Calculated properties

InN (indium nitride), (110) surface slab, ca. 8 Å thick, outermost indium exchanged for yttrium / DFT-PBEsol / E_vac − EF: 2.89 eV